| crystal | space group | method | atomic volume [Å3/atom] |
|---|---|---|---|
| ZnCu₂SiTe₃S | No. 7 | MACE-MPA-0 (machine-learned potential) | 25 |